Computed values

compound; symmetry; case; functional; computed E_gap [eV]; measured
Li2NbBiO6; R3, No. 146; (0001) in-plane biaxial strain of +3.6%; DFT (PBE); 1.29; -
Li2CdSiS4; I-4, No. 82; -; HSE06@PBE; 4.15; Li2CdSiS4 (orthorhombic, Pmn21): band gap = 3.76 eV